First-principles data

- lanthanum nickel silicide (La₂NiSi) [P2₁/m, #11]: r2SCAN ΔHf -0.56 eV atom⁻¹
- SrCsSbBr₆ [P312, #149]: r2SCAN+rVV10 ΔHf -1.53 eV atom⁻¹
- Zn₃Cr₄P₆O₂₄ [P1̄, #2]: r2SCAN+U ΔHf -2.39 eV atom⁻¹
- NaGaHfCl6 [P-31c]: r2SCAN+rVV10 ΔHf -1.87 eV atom⁻¹
- U-Ni-Al compound UNi₂Al₃ [P6/mmm, #191]: r2SCAN ΔHf -0.53 eV atom⁻¹
- Ta-V-Co compound TaVCo₂ [P4/mmm, #123]: r2SCAN ΔHf -0.16 eV atom⁻¹
- Pt₇GaGe₂Bi₂ [I4/mmm, #139]: r2SCAN ΔHf -0.35 eV atom⁻¹
- Pd-Au-In compound PdAu₂In₄ [R3̄m, #166]: r2SCAN ΔHf -0.35 eV atom⁻¹
- C₁₁H₁₄Cl₂N₂Sn [P1̄, #2]: r2SCAN+rVV10 ΔHf -0.18 eV atom⁻¹
- scandium iron silicide (Sc₂Fe₃Si) [R3̄m, #166]: r2SCAN ΔHf -0.41 eV atom⁻¹
- barium yttrium fluoride (BaYF₆) [P1̄, #2]: r2SCAN ΔHf -3.77 eV atom⁻¹
- Ca2Cu2Sn3 [Cmcm]: r2SCAN ΔHf -0.42 eV atom⁻¹
- Tl2AgYCl6 [P21/c]: r2SCAN+rVV10 ΔHf -1.72 eV atom⁻¹
- copper bismuth phosphide (Cu₄BiP₁₀) [R3m, #160]: r2SCAN ΔHf -0.13 eV atom⁻¹
- Co-Pd compound CoPd₃ [Imm2, #44]: r2SCAN ΔHf 0.03 eV atom⁻¹
- platinum palladium antimonide (Pt₂PdSb) [P4/mmm, #123]: r2SCAN ΔHf -0.21 eV atom⁻¹
- VCl2·2H2O [C2/m]: r2SCAN+U+rVV10 ΔHf -1.29 eV atom⁻¹
- Na₂RbSbCl₆ [R3, #146]: r2SCAN+rVV10 ΔHf -1.74 eV atom⁻¹
- Ca-Sc-Ag-Au compound CaScAgAu [F4̄3m, #216]: r2SCAN ΔHf -0.49 eV atom⁻¹
- holmium cobalt germanide (HoCo₆Ge₆) [P6/mmm, #191]: r2SCAN ΔHf -0.21 eV atom⁻¹
- YIn2Bi [P4/mmm]: r2SCAN+rVV10 ΔHf -0.48 eV atom⁻¹
- Y-Ta-Pt compound YTaPt₆ [P4/mmm, #123]: r2SCAN ΔHf -0.92 eV atom⁻¹
- C₁₂H₂₃Al₂NO [P1̄, #2]: r2SCAN+rVV10 ΔHf -0.19 eV atom⁻¹
- rubidium cerium magnesium telluride (RbCeMgTe₃) [Cmcm, #63]: r2SCAN+rVV10 ΔHf -1.44 eV atom⁻¹